Crystal, Space group, Case, Functional, Remark, ⁸⁹Y Fermi contact coupling a_iso [MHz], Axial component b of the ⁸⁹Y hyperfine tensor (where A∥ = a + 2b) [MHz]
monoclinic ZrO2, P21/c, "N on O's site next to Y on Zr's site, charge +3, spin 1/2, on the O site with 3 Zr at a mean 2.09 Å, about C1 symmetry, nucleus: Y with 6 O at 2.16 to 2.35 Å, part of the defect, 3.63 Å from the atom with the most spin", PBEsol on HSE06 geometries, the isotropic part lacks core polarization, -0.49, -0.14
cubic Y2O3, Ia-3, "interstitial H next to interstitial O, charge 0, spin 1/2, about C1 symmetry, nucleus: Y with 7 O at 2.25 to 2.38 Å, 2.26 Å from the atom with the most spin", HSE06, this charge is never the stable one; the isotropic part lacks core polarization, 8.36, -0.49
ZrHfO₄, Pc, "substitutional fluorine impurity at the oxygen site neighboring a substitutional yttrium impurity at the zirconium site, polar orthorhombic phase, Hf and Zr in alternate (001) planes, charge +1, spin 1/2, on the O site with 1 Hf and 2 Zr at a mean 2.11 Å, about C1 symmetry, nucleus: Y with 1 F at 2.20 Å and 6 O at 2.20 to 2.37 Å, part of the defect, 2.37 Å from the atom with the most spin", DD-PBE0 on HSE06 geometries, "a lower, rearranged state exists; the isotropic part lacks core polarization", 1.51, -0.56
orthorhombic HfO₂, Pca2₁, "substitutional yttrium impurity at the hafnium site neighboring a substitutional zirconium impurity at the hafnium site, charge 0, spin 1/2, about C1 symmetry, nucleus: Y with 7 O at 2.15 to 2.43 Å, part of the defect, 4.67 Å from the atom with the most spin", r2SCAN on HSE06 geometries, the electron may be partly the host's own; the isotropic part lacks core polarization, -2.25, -1.75
wurtzite AlN, -, "substitutional germanium impurity at the aluminum site neighboring a substitutional yttrium impurity at the aluminum site, charge 0, spin 1/2, about C1 symmetry, nucleus: Y with 5 N at 2.16 to 2.93 Å, part of the defect, 2.92 Å from the atom with the most spin", PBEsol on HSE06 geometries, this charge is never the stable one; the isotropic part lacks core polarization, -15.6, -5.59